compound, symmetry, theory, theoretical VBM–CBM gap [eV]
AgGa, R-3m, r²SCAN, 0.0
KPbPuCl6, "P42nm, No. 102", HSE, 3.5
Ru2Br3Cl3, "Pm, No. 6", HSE, 0.0
Rb2ZrAs2S6, "P-3, No. 147", r²SCAN+rVV10, 1.9